Computed values

compound & system & functional & shortest nonbonded H···H distance between adsorbate and surface [Å] \\
\hline
BuNH2 adsorbed on Si(100)-(2×1), with one H on each dimer atom & intact molecule, surface coverage 0.85 nm^-2 & r2SCAN+rVV10 & 2.26 \\